DFT results

compound, case, method, remark, "energy of the transition state less that on the clean surface, both relative to the gas [eV]"
the reaction RuF5* → RuF4* + F* on Ru(0001) precovered with 11.8 Si per nm², 1.02 nm² cell, rev-vdW-DF2, this method missed its lab check on clean surfaces' barriers; the layer has a lower arrangement that the search missed; an earlier saddle may be higher; a reactant or product has no intact minimum; further bonds break past the saddle; it binds differently on the clean surface, -0.44
the reaction MoCp(CO)2(NO)* → MoCp(CO)2* + NO* on Mo(110) precovered with 9.1 CO per nm², 1.75 nm² cell, rev-vdW-DF2, "this method missed its lab check on clean surfaces' barriers; the barrier may be too high, as the path starts above the reactants' lowest state; the saddle has no imaginary mode on a rigid slab; a lower path, on which other bonds change too, may exist", 2.33